First-principles data

According to r2SCAN+rVV10, lithiowodginite (LiTa3O8) has an ε_STH − ε_VBM of 2.12 eV, a self-trapping energy E_ST of a hole of 0.75 eV and an O-site self-trapped hole (STH) level above the valence band edge of 2.12 eV.
According to QSGW, tetragonal Bi2O2Se (space group I4/mmm, no. 139) has a lowest direct quasiparticle bandgap at the QSGW level of 2.39 eV.
According to derived from HSE06, and from the study of doping limits (r2SCAN, against HSE06's band edges), cubic Ca6HfO8 (space group Fm-3m, no. 225) has a doping-limit window width of 3.64 eV.
According to r2SCAN meta-GGA, orthorhombic Sm2Pt3Ge5 (space group Ibam, no. 72) has an average volume per atom of 18.9 A^3/atom.
According to r2SCAN meta-GGA, the (112) surface of Hf2Ge (space group I4/mcm) has a workfunction of 3.67 eV.
According to r2SCAN+rVV10, BaMo6Te3S3 (space group P-6) has a G-modulus of 29 GPa and a modulus of elasticity in tension of 73 GPa.
At the r2SCAN meta-GGA level, the cubic HfOS(210) surface (space group P213, no. 198) shows a surface energy σ of 1.14 J/m^2.
According to HSE06 hybrid DFT, monoclinic Sr2(O2)F2 (space group C2/m, no. 12) has a formation energy from the elements of -2.99 eV atom⁻¹.
At the r2SCAN+rVV10 level, trigonal SrCa2Sc6O12 (space group P-3, no. 147) shows an average volume per atom of 12.0 A^3/atom.
According to r2SCAN meta-GGA, the tetragonal NdCu9Sn4(001) surface (space group I4/mcm, no. 140) has a surface energy σ of 0.89 J/m^2.
According to HSE06 hybrid DFT, monoclinic Cd24Be7SnO32 (space group Cm, no. 8) has a calculated band-gap energy (incl. SOC) of 0.53 eV, a calculated density of 6.50 g/cm3 and an E_hull (compound itself excluded from the hull) of 89 meV/atom.
According to r2SCAN meta-GGA, orthorhombic BiInO3 (space group Pna21, no. 33) has an electronic part of the relative permittivity at the r²SCAN level of 5.37.
At the r2SCAN meta-GGA level, monoclinic Ra3CaO4 (space group C2/m, no. 12) shows a calculated density of 7.75 g/cm3, an E_hull (compound itself excluded from the hull) of 100 meV/atom and an E_coh per atom of 4.83 eV atom⁻¹.
At the r2SCAN+rVV10 level, tetragonal Nb5Te2 (space group I4/mmm, no. 139) shows a formation energy from the elements of -0.28 eV atom⁻¹.
At the BEEF-vdW, on RPBE's structures level, the (31-1) surface of Ta2Cr2C3 (space group C2/m) shows an adsorption energy ΔE_H calculated with the BEEF-vdW functional of -0.54 eV.
At the r2SCAN meta-GGA level, B20 CoSi (space group P213) shows a calculated density of 6.86 g/cm3, an E_hull (compound itself excluded from the hull) of -104 meV/atom, an E_coh per atom of 5.18 eV atom⁻¹ and a density of states at the Fermi energy of 0.14 per eV per atom. As measured, it has a density of 6.506 g/cm³ (FeSi type).
At the r2SCAN meta-GGA level, tetragonal NaSr2Nb2O7 (space group I4/mmm, no. 139) shows a calculated density of 5.03 g/cm3, an E_hull (compound itself excluded from the hull) of 46 meV/atom, an E_coh per atom of 6.06 eV atom⁻¹ and a density of states at the Fermi energy of 0.18 per eV per atom.
According to r2SCAN meta-GGA, Cd8Se7S (space group F-43m) has a bulk modulus of 52 GPa.
At the r2SCAN+rVV10 level, monoclinic SmIO5 (space group C2/c, no. 15) shows an average volume per atom of 14.2 A^3/atom.
According to r2SCAN meta-GGA, orthorhombic NiBe2 (space group Fddd, no. 70) has a calculated energy band gap of 0.00 eV.
At the r2SCAN meta-GGA level, the orthorhombic CeNiC2(100) surface (space group Amm2, no. 38) shows a surface energy σ of 1.62 J/m^2.
At the HSE06 hybrid DFT level, monoclinic Rb2CO3 (space group P21/c, no. 14) shows a calculated energy band gap of 5.29 eV.
At the r2SCAN meta-GGA level, rhombohedral La2NF (space group R-3m, no. 166) shows an average volume per atom of 18.3 A^3/atom.
At the r2SCAN meta-GGA level, the cubic KTaO3(310) surface shows a surface energy σ of 1.11 J/m^2.
According to r2SCANh, Ca8Zn7SnO16 (space group P1) (no spin) has a calculated density of 4.89 g/cm3.
According to r2SCAN meta-GGA, tetragonal Ta3W4 (space group I4/mmm, no. 139) has a G-modulus of 94 GPa and a modulus of elasticity in tension of 253 GPa.
According to r2SCAN+rVV10, monoclinic ordered Sr0.75Ca0.25TiO3 (space group C2, no. 5) has a net spin moment of 0.00 μB per atom.
According to r2SCAN meta-GGA, hexagonal RbMgF3 (space group P63/mmc) has a G-modulus of 40 GPa and a modulus of elasticity in tension of 99 GPa.
According to r2SCAN meta-GGA, trigonal Sc4V2O9 (space group P-3c1, no. 165) (remark: the magnetic order is undecided) has a net spin moment of 0.27 μB per atom.
At the r2SCAN meta-GGA level, orthorhombic CdAlAsSe (space group Pmn21, no. 31) shows a calculated density of 4.80 g/cm3, an E_hull (compound itself excluded from the hull) of -1 meV/atom and an E_coh per atom of 3.21 eV atom⁻¹.
At the r2SCAN meta-GGA level, orthorhombic Pd3Sb (space group Pmmn, no. 59) shows an average volume per atom of 16.3 A^3/atom.
At the HSE06 hybrid DFT level, tetragonal Sr2HfO4 (space group P42/ncm, no. 138) shows a formation energy from the elements of -3.25 eV atom⁻¹.